Formula	System	Theory	Remark	Result
c-BN	point defect Mo_i, neutral, defect concentration 1 × 10²⁰ cm⁻³	r2SCAN + T-matrix and Boltzmann transport	this method missed its lab check	mean phonon-defect scattering rate from the force-constant change alone (3 THz) 4.1 ns⁻¹; mean phonon-defect scattering rate from the force-constant change alone (4 THz) 17 ns⁻¹; mean phonon-defect scattering rate from the force-constant change alone (6 THz) 200 ns⁻¹; mean phonon-defect scattering rate from the force-constant change alone (8 THz) 370 ns⁻¹; mean phonon-defect scattering rate from the force-constant change alone (12 THz) 320 ns⁻¹; mean phonon-defect scattering rate from the force-constant change alone (16 THz) 280 ns⁻¹
diamond (C)	N_C-Sn_C, charge 0, spin 1/2, about Cs symmetry, nucleus: Sn with 1 N at 1.85 Å and 3 C at 1.88 to 1.92 Å, part of the defect, 2.61 Å from the atom with the most spin	r2SCAN on HSE06 geometries	the isotropic part lacks core polarization	isotropic ¹¹⁹Sn hyperfine coupling a 88.3 MHz; axial ¹¹⁹Sn hyperfine coupling b (A∥ = a + 2b) 7.64 MHz